## Ta2Au (I4/mcm)
hybrid DFT (HSE06) results
calculated band gap: 0.00 eV

## TiZrN<sub>2</sub>O (C2/m)
hybrid DFT (HSE06) results
calculated band gap: 1.57 eV

## hexagonal Na₂AgCuTe₂ (P-6m2)
DFT (r2SCAN) results
calculated band gap: 0.73 eV

## Ga<sub>2</sub>AgLiSe<sub>3</sub>Te (P1)
r²SCAN+SOC results
calculated band gap: 1.58 eV

## intermetallic MnAg<sub>2</sub> (P4/nmm), on the lattice of TiAg2
hybrid DFT (HSE06) results
calculated band gap: 0.00 eV

## LiAgRuH<sub>6</sub> (lithium silver ruthenium hydride) (P-6m2)
DFT (r2SCAN) results
calculated band gap: 0.00 eV

## Cs<sub>2</sub>Li<sub>2</sub>TiTe<sub>4</sub> (cesium lithium titanium telluride) (C222)
hybrid DFT (HSE06) results
calculated band gap: 2.05 eV

## magnesium metastannate (R32)
hybrid DFT (HSE06) results
calculated band gap: 4.03 eV
lab value: MgSnO3 (phase not stated): optical gap 3.38 eV (film, direct allowed, spray-deposited from 1:1 Mg:Sn solution, annealed at 500 C, Tauc plot)

## MnSeF (P3m1), +1.5% shear strain between [11-20] and [1-100]
hybrid DFT (HSE06) results
calculated band gap: 0.00 eV

## NbTa<sub>2</sub>CN<sub>2</sub> (Pm), +3% shear strain between [100] and [010]
DFT-PBEsol results
calculated band gap: 0.00 eV

## SnTi<sub>2</sub>GeO<sub>8</sub> (Cmmm)
DFT (r2SCAN) results
calculated band gap: 1.96 eV

## LuBiO<sub>3</sub> (lutetium bismuth oxide) (R-3), at 4 GPa
PBE0 results
calculated band gap: 4.30 eV